## SnGeS3 (space group P2_1/c, No. 14)
r²SCAN+rVV10 results
elastic stiffness constant C44: 22.8 GPa
elastic stiffness constant C55: 21.3 GPa
elastic stiffness constant C66: 16.0 GPa
elastic stiffness constant C15: -3.3 GPa
elastic stiffness constant C25: 1.0 GPa
elastic stiffness constant C35: -7.4 GPa

## RuMn4W (space group F-43m, No. 216)
r²SCAN results
elastic stiffness constant C11: 332 GPa
elastic stiffness constant C12: 107 GPa
elastic stiffness constant C44: 118 GPa